Calculated properties

bare Ir(111) surface, band of the wag of CH2 bonded to C and Ir (mixed with the rock of CH3 bonded to C; one mode per cell) at the reacting site before the step ZnEt* → Zn* + Et* (earlier: ZnEt2 dissociates at its bond to Et), simulation cell of 1.0 nm²; GGA-PBEsol (remark: such values missed their lab check in r2SCAN+rVV10); harmonic normal-mode frequency: 1100 cm-1
4H-carborundum (P63mc, No. 186), complex formed by an interstitial O atom and P substituting for Si, 4H polytype, charge -1, Cs symmetry, local vibrational mode: the 2nd highest of 5, mostly of atoms other than the defect's O and P, in a phonon gap; RPBE at r2SCAN's lattice (remark: its lab check passed, but had no case like this); mode frequency (harmonic): 673 cm-1
alpha-cristobalite SiO2 (101) surface carrying 4.9 × 10¹⁴ single silanols/cm², band of the Si-O stretch of OH bonded to Si (mixed with the motion of the slab's own bonds; one mode per cell) at the reacting site before the step O-MoCl4* + H2S → O-MoCl3(SH)* + HCl (earlier: MoCl5 binds at O-H and loses Cl as HCl), simulation cell of 1.6 nm²; rev-vdW-DF2 (remark: such values missed their lab check in r2SCAN+rVV10); harmonic normal-mode frequency: 877 cm-1
wurtzite gallium(III) nitride, complex formed by a vacancy on the N sublattice and B substituting for Ga, charge +1, C3v symmetry, local vibrational mode: the 2nd highest of 5, mostly of atoms other than the defect's B; RPBE at r2SCAN's lattice; mode frequency (harmonic): 807 cm-1
bare Ru(0001) surface, band of the bend of CH bonded to two C and Co (the 5th highest in wavenumber of 6 such; 2 modes per cell) at the reacting site after the step CoCp(CO)2 → Co(C5H5)(CO)* + CO*, simulation cell of 1.0 nm²; GGA-PBEsol (remark: such values missed their lab check in r2SCAN+rVV10; the product may have lower forms); intensity-weighted centroid of the harmonic frequencies: 888 cm-1
clean MgO(100) slab, band of the umbrella of CH3 bonded to Si (2 modes per cell) at the reacting site after the step SiMe3(NMe2) → SiMe3* + NMe2*, simulation cell of 1.4 nm²; HSE06-D3(BJ) (remark: such values missed their lab check in r2SCAN+rVV10; the product may have lower forms); intensity-weighted centroid of the harmonic frequencies: 1275 cm-1
zinc-blende cadmium(II) telluride, F substituting for Te, charge +1, C2v symmetry, local vibrational mode: the 2nd highest of 2; RPBE at r2SCAN's lattice; harmonic wavenumber for a supercell of 64 lattice sites with single-k-point sampling: 199 cm-1
HfZrO4 (Pc), Al on Hf's site next to Si on Hf's site, polar orthorhombic phase, Hf and Zr in alternate (001) planes, charge -1, C1 symmetry, local vibrational mode: the 3rd highest of 3; RPBE at r2SCAN's lattice (remark: its lab check passed, but had no case like this); mode frequency (harmonic): 813 cm-1
TiN(111) terminated with a complete NH layer continuing the N sublattice, band of the antisymmetric Ti-N stretch of NH bonded to three Ti (mixed with the Ti-N stretch of NH bonded to three Ti; 19 modes per cell), simulation cell of 0.9 nm²; rev-vdW-DF2 (remark: such values missed their lab check in r2SCAN+rVV10; an idealized termination; less sure, as it couples to atoms that were held); intensity-weighted centroid of the harmonic frequencies: 419 cm-1
wurtzite AlN (P63mc), Ca on Al's site next to interstitial H, charge +1, C1 symmetry, local vibrational mode: the highest of 3, mainly a stretch of N-H; r²SCAN; mode frequency (harmonic): 3339 cm-1; harmonic frequency with the defect's H replaced by D: 2436 cm-1; harmonic frequency ω with nitrogen-15 substituted for one nitrogen-14 atom at a distance of 1.02 Å from the defect's hydrogen: 3332 cm-1
zinc-blende GaAs (F-43m), Si on Ga's site next to a vacancy of Ga, charge -2, Cs symmetry, local vibrational mode: the 2nd highest of 3; r²SCAN; mode frequency (harmonic): 355 cm-1; harmonic wavenumber for a supercell of 64 lattice sites with single-k-point sampling: 357 cm-1; harmonic vibrational frequency with silicon-30 substituted for the defect's silicon-28 atom: 345 cm-1
otherwise H-covered Si(110), loss peak (mostly the Si-H stretch of SiH bonded to three Si) in the infrared difference spectrum (after less before, reacting groups only, field normal to the surface, 20 cm-1 line width) of the step Ge2H6(g) → GeH3* + GeH3* (at two bonded surface atoms (bare Ge and bare Ge)), 1.3 nm² cell; r2SCAN+rVV10 (remark: the product may have lower forms); harmonic normal-mode frequency: 2141 cm-1
wurtzite zinc(II) oxide (P63mc, No. 186), complex formed by an interstitial Li atom and N substituting for O, charge 0, Cs symmetry, local vibrational mode: the 3rd highest of 6, mainly a stretch of Zn-N; RPBE at r2SCAN's lattice (remark: its lab check passed, but had no case like this; may lie within the host's longitudinal optical band); mode frequency (harmonic): 608 cm-1
amorphous InGaZnO4 with a surface OH density of 6.9 nm⁻², band of the Ga-O stretch of O bonded to three Ga and Zn (mixed with the Zn-O stretch of O bonded to three Ga and Zn; one mode per cell) at the reacting site before the step O-GaMe2* + H2O → O-GaMe(OH)* + CH4 (earlier: GaMe3 binds at O-H and loses Me as CH4), simulation cell of 1.2 nm²; r2SCAN+rVV10 (remark: such values missed their lab check in r2SCAN+rVV10; one small patch, and a learned potential made the glass; less sure, as it couples to atoms that were held); harmonic normal-mode frequency: 511 cm-1; ω_harm (D in place of H): 489 cm-1
alpha-quartz germanium oxide, complex formed by Y substituting for Ge and P substituting for Ge, charge 0, C1 symmetry, local vibrational mode: the 3rd highest of 9, mainly a stretch of O-P; HSE06 at r2SCAN's lattice (remark: its lab check passed, but had no case like this; may lie within the host's longitudinal optical band); mode frequency (harmonic): 1065 cm-1
β-Si3N4(0001) with 6.0 NH2 and 6.0 NH per nm², band of the Si-N stretch of NH2 bonded to Hf and Si (the lower in wavenumber of 2 such; one mode per cell) at the reacting site after the step N-H* + N-HfCl3* → (N)2HfCl2* + HCl (earlier: HfCl4 binds at N-H and loses Cl as HCl), 1.5 nm² cell; rev-vdW-DF2 (remark: such values missed their lab check in r2SCAN+rVV10; the product may have lower forms; less sure, as it couples to atoms that were held); harmonic normal-mode frequency: 732 cm-1